Task: estimate the LAK result for Fe4C2AsCl [P-6m2].
Answer: theoretical band gap 0.00 eV

Task: estimate the SevenNet-l3i5 (machine-learned potential) result for trigonal ordered CuIn0.25Ga0.75O2 [No. 164] ((10-10)-plane biaxial strain: +1%).
Answer: energy relative to the unstrained cell 2.335 meV/atom and mean in-plane stress, positive in tension 3.066 GPa

Q: What does SevenNet-l3i5 (machine-learned potential) give for trigonal In6PAs5 [No. 156]?
A: The elastic constant C44 is 20.69 GPa, the Poisson's ratio (Hill average) is 0.300, the Vickers hardness (empirical estimate) is 3.466 GPa, the longitudinal speed of sound in a polycrystal is 3.929 km/s, the transverse speed of sound in a polycrystal is 2.101 km/s and the elastic Debye temperature is 227.1 K.

Q: What does MACE-MPA-0 (machine-learned potential) give for hexagonal TiSiC2 [No. 186]?
A: The lowest optical phonon at the zone centre (negative if imaginary) is 116.0 cm⁻¹.